DFT results

Neutral Va_Te in Cu2Al2Te3Se [C2] (Te-rich chemical potential, lattice site 4c, frac. coords. [0.25, 0.74, 0.76]) was studied in r²SCAN+rVV10, where its unrelaxed E_form equals 4.30 eV and its change in net magnetic moment equals 0.0 μB.